Computed values

Q: What does vdW-DF2 give for intermetallic SrZn2Pd3 [P6/mmm] (remark: doubtful: the cell and its end members may not have kept one structure)?
A: The mixing enthalpy with respect to P6/mmm SrZn5 and P6/mmm SrPd5 is -323.6 meV per atom.